A gallium substitutional on indium in TaNbIn (space group I4mm) (1 in 9) was studied in r2SCAN, where its ΔE<sub>sub</sub> equals -0.4 eV.
Within r2SCAN, the Cd<sub>4</sub>HgS<sub>3</sub>Se<sub>2</sub>(010) surface (space group R3m) (6.3 Å film) is found to have a VBM depth below vacuum of 5.9 eV.
Within r2SCAN, an arsenic substitutional on niobium in D022 NbAl<sub>3</sub> (1 in 9) is found to have a density of electronic states g(E) within roughly 0.4 eV on either side of the Fermi level of 0.203 states/eV per atom.
The (0001) surface of NiGeO3 (space group R-3) (9.1 Å film) was studied in CHGNet 0.3.0 (machine-learned potential), where its specific surface energy equals 0.6 J/m².
The (100) surface of Hf2CoSn (space group P21/m) (16.3 Å film) was studied in optB88-vdW, where its work function Φ equals 4.1 eV.
A neutral fluorine vacancy in low-cristobalite BeF<sub>2</sub> (48-atom cell) was studied in HSE06, where its average outward breathing displacement of the defect's nearest neighbours equals -0.115 Å and its maximum host-atom displacement equals 0.385 Å.
Within PBEsol, the Zr<sub>2</sub>PdGa(110) surface (space group P4/mmm) (6.4 Å film) is found to have a work function Φ of 4.0 eV.
the Mg<sub>2</sub>RhSi(10-10) surface (space group P6<sub>3</sub>/mmc) (3.6 Å film) was studied in PBEsol, where its work function Φ equals 2.9 eV.